First-principles data

optB88-vdW//rev-vdW-DF2 gives Cl* on Rh(111) with 4.0 pre-adsorbed Cl* per nm² (1.01 nm² cell) (remark: the same calculation in rev-vdW-DF2 missed its lab check on clean surfaces) an adsorption energy E_ads (negative = bound) of -3.20 eV and a change in adsorbate binding energy from the clean surface (positive = weakened, negative = strengthened) of 0.32 eV.

ωB97M-V/SMD//B3LYP-D4 gives aqueous Si-O scission with HF as the etching species (Si(OSiH₃)F₂-OSiH₃ cluster for SiO₂) (4 further explicit waters, etchant at 1 mol/L, associative path) (remark: this method missed its lab check) a free energy of activation ΔG_act (25 °C, max. rise from reactants or any prior minimum) of 42.3 kJ/mol, a log₁₀(k_TST/s⁻¹) per bond (25 °C, [etchant] = 1 M) of 5.4 and a log_10 of the second-order transition-state theory rate constant per bond in M⁻¹ s⁻¹ (25 °C, dilute limit) of 5.4.

B2GP-PLYP-D3(BJ)//ωB97X-D3(BJ) gives dissociative electron attachment to gas-phase P(NH₂)₂ producing P(NH₂)⁻ and NH₂ (remark: not checked against measurements) a thermodynamic threshold energy at 0 K of 2.76 eV.

rev-vdW-DF2 gives CCH2CH2CCCHCHC adsorbed on Ru(0001) (remark: this method missed its lab check) a formation energy referenced to gas-phase CH₄ and H₂ of 6.57 eV.

r2SCAN+rVV10 gives the originally bare (101̄0) face of wurtzite-type ZnO after uptake of 6.0 HBr molecules per square nanometer (1.34 nm² cell) (remark: a rebuilt layer, which a real surface needn't reach) a Q_Bader (mean, before modification) of surface Zn that ends up bonded to 1 added Br of 1.24 e, a mean net atomic charge (Bader) after modification, surface Zn with 1 added Br neighbours of 1.22 e, an average initial length of the Zn–O back bonds left unbroken by the modification, for surface Zn atoms that bond to 1 added Br of 1.888 Å and an average backbond length to O after the modification for surface Zn bound to 1 of the added Br (intact backbonds only) of 2.011 Å.

transition-state theory on PBEsol predicts that a single Pd adatom on Pd(100) (remark: the same calculation in r2SCAN+rVV10 missed its lab check on barriers) has a rate constant k_hop(25 °C) per path, easiest direction of 0.025 s⁻¹, a rate constant k_hop(100 °C) per path, easiest direction of 17 s⁻¹, a rate constant k_hop(250 °C) per path, easiest direction of 27000 s⁻¹ and a rate constant k_hop(400 °C) per path, easiest direction of 1.7e+06 s⁻¹.

DFT-PBEsol predicts that Hf migration by the vacancy mechanism in bixbyite In2O3 (Ia-3) (path: the lowest for long-range travel, on In's site, paired with a vacancy of In, charge -2) (remark: not checked against measurements) has a lowest principal value of the migration dipole tensor, P_saddle − ⟨P_ground⟩ with the ground state averaged over its orientations (positive when it dilates the lattice) of -12.0 eV, an intermediate principal value of the saddle-point elastic dipole tensor relative to the orientation-averaged ground state (positive = expansive) of 0.4 eV and a largest eigenvalue of ΔP_ij = P_ij(saddle) − ⟨P_ij(ground state)⟩ averaged over orientations (positive for lattice expansion) of 3.9 eV.

ωB97M-V//ωB97X-D3(BJ) gives gaseous [CuF]2 (name: copper monofluoride dimer) (remark: not checked against measurements) an adiabatic ionization energy (AIE) of 8.34 eV, a VEA of 1.92 eV, an adiabatic electron affinity (AEA) of 2.09 eV and an anion vertical detachment energy of 2.30 eV.

HSE06-D3(BJ)//r2SCAN+rVV10 with a CCSD(T) cluster correction gives the etch step (*O)3SiF + ClF3(g) → (*O)2SiF2 + *OClF2 (ClF3 breaking the Si-O back bond) on α-cristobalite SiO2(101) with 4.9 F per nm² (1.63 nm² cell) (remark: not checked against measurements; other bonds change too) an E(product) − E(separated reactants) of 0.39 eV.

DFT (r2SCAN) predicts that interstitial H in amorphous In-Ga-Zn oxide (In:Ga:Zn = 4:2:3) (charge +1, as a hydroxyl whose O is bonded to Zn at 2.02 Å, Zn at 2.03 Å, In at 2.45 Å, with the next O 2.06 Å from H) (remark: a learned potential made the glass; this method's wavenumbers just missed their lab check) has a ν_O-H (harmonic) of 3563 1/cm, an oxygen–hydrogen bond length of 0.973 Å and a Q_B(H) of 0.55 e.

DD-PBE0 predicts that a hole-induced peroxide defect (self-trapped holes, net charge +2) in amorphous In-Ga-Zn oxide of atomic ratio In:Ga:Zn = 1:1:4 (on atoms within a few Å of an O site at the top of the valence band, originally bonded to Zn at 1.93 Å, Zn at 1.98 Å, Zn at 2.00 Å, Zn at 2.04 Å, Fermi level at the conduction band minimum, against the perfect film) (remark: a learned potential made the glass; not checked against measurements, and a related check on crystals missed; one site in one model) has an E_form, charge state +2 of 4.35 eV.

PBEsol on r2SCAN+rVV10 geometries gives a free-standing (100) film of 6 cation layers cut from body-centred tetragonal (P42/mnm) GaN (indexed on a 5.5 × 5.5 × 3.2 Å cell, 2×1 cell, with 2 H2O taken up on each face per 35 Å² cell) (remark: the same calculation in r2SCAN+rVV10 missed its lab check) a surface energy (mean of both faces, relative to the crystal and free H2O at 0 K) of -0.47 J m-2 and a ΔE_ads per H₂O vs. the bare slab (exothermic if negative) of -1.830 eV.

DD-r2SCAN predicts that Li_Zr in baddeleyite (zirconia) (in its lowest form at each charge) (remark: a doubtful state; the supercell may bias an open shell's anisotropy; not checked against measurements) has a biaxial strain coefficient of the formation energy, (001) plane, tensile strain positive, charge state q = 0 of -18 meV/% and a ∂E_form/∂ε for [100] uniaxial loading with free lateral relaxation, tensile strain positive, charge 0 of -81 meV/%.

LAK on r2SCAN geometries predicts that an H atom (of a hydroxyl; nearest O at 1.008 and 1.55 Å; its O has Ga at 1.95 Å (which has 3 O), In at 2.14 Å (6 O)) at interstitial H (charge -1; as a hydroxyl; nearest metals Ga at 2.4 Å, In at 2.5 Å, Ga at 2.8 Å, Ga at 2.9 Å and In at 3.0 Å) in amorphous In-Ga-Zn oxide (In:Ga:Zn = 1:2:1) (remark: such values missed their lab check, which had only other elements; a learned potential made the glass; it may ionize in a larger cell; metals trap two of the electrons, and in HSE06 such forms are almost never as stable as charge +1; includes a lasting rearrangement of the glass) has a nuclear quadrupole coupling constant C_Q of ²H of 0.174 MHz and a η (EFG) of 0.08.

ωB97M-V//ωB97X-D3(BJ) gives CoCl₂⁺ formation from gas-phase CoCl₃ (e⁻ + CoCl₃ → CoCl₂⁺ + Cl + 2e⁻) (remark: not checked against measurements) a thermodynamic threshold energy at 0 K of 12.43 eV.

LC-ωPBE-D3(BJ)/SMD//B3LYP-D4 predicts that Si nitride Si-N bond cleavage by NH₂O⁻ (SiF₃-N(SiH₃)₂ cluster, aqueous phase) (3 further explicit waters, etchant at 1 mol/L, associative path) (remark: this method missed its lab check; the change with temperature is unreliable; rough, as its top isn't a saddle; ωB97M-V's Si-N barriers are far below those from measured etch rates) has a log₁₀(k_TST/s⁻¹) per bond (80 °C, [etchant] = 1 M) of -29.5.

r2SCAN+rVV10 predicts that RuO4 adsorbed on a full inhibitor layer of pivalic acid (bound by tBuCOOH → C5H9O2* + ½ H2; 3.4 per nm²) on bare Cu(111) (1.48 nm² cell) (remark: the inhibitors move aside, over an unknown barrier) has a nearest-neighbour distance from the molecule's O to surface Cu of 1.95 Å, a precursor Ru height above the top non-hydrogen atom of the undisturbed layer of -2.4 Å and a net Bader charge on the adsorbed molecule of -2.02 e.

DFT (r2SCAN) predicts that the C_O-Hᵢ associate in alpha-alumina (R3̄c) (charge -1, C1 symmetry, local vibrational mode: the 2nd highest of 4, a bend or wag of H across its bond to C) has a kinetic energy distribution (KED) fraction for the H atom in the defect of 0.94 and a vibration angle of the defect's H atom with respect to the c-axis of 44 °.

HSE06 (relaxed in HSE06) gives O-site F in amorphous Ga-Zn mixed oxide ([Ga]:[Zn] = 2:1) (at an O site originally bonded to Ga at 1.85 Å, Ga at 1.92 Å, Zn at 2.20 Å, Zn at 2.24 Å, Fermi level at the conduction band minimum, against ½F2 and ½O2) (remark: a learned potential made the glass; not checked against measurements; one site in one model; may include the glass's own relaxation; includes a lasting rearrangement of the glass) an E_form, charge state -1 of 1.21 eV.

HISS gives O vacancy with added N near the amorphous SiO₂/amorphous InGaZnO₄ interface (3.3 Å into the amorphous InGaZnO4 from interface 1) (remark: one site in one model; a metastable level in HSE06; includes a wider rearrangement of the stack; its depth differs with its charge; the same calculation in HSE06 missed its lab check) a (+2/+1) charge transition level above the a-InGaZnO₄ VBM of 1.63 eV.

HSE06 (partly with r2SCAN force constants) + T-matrix gives La on C's site in C (Fd-3m) (charge -1) (remark: not checked against measurements; from a small supercell, whose images affect the defect strongly) a frequency of resonant phonon scattering of 4.3 THz.

HSE06 on r2SCAN+rVV10 geometries gives Al-doped rutile TiO₂ with 2 Al replacing Ti and 1 O vacancy per 8 formula units (lowest arrangement found, (101) film strained 50% of the way to the lattice of MoO2, space group P1) (remark: not checked against measurements) a calculated band gap of 3.78 eV.

PBEsol (partly with r2SCAN force constants) + T-matrix and Boltzmann transport predicts that Si_As in aluminum arsenide (charge -1, no free-carrier scattering, 1e20 defects/cm³) (remark: the same calculation in r2SCAN missed its lab check on dopants that give free carriers) has a LTC at 300 K with the defect modelled solely by its mass difference ΔM of 51.4 W/(m K).

PBEsol + Boltzmann transport with a constant mean free path gives CsCl-type MgPd (r2SCAN structure) (remark: the same calculation in r2SCAN missed its lab check; the lattice has imaginary phonons at 295 K in one or more functionals) a weak-field ordinary Hall coefficient at 295 K of -0.586 ×10⁻¹⁰ m³/C.